First-principles data

With HSE06, we obtain for Ba2(HF)3(AsF6)(BF4)2F in P6_3/mmc a theoretical band gap of 8.27 eV.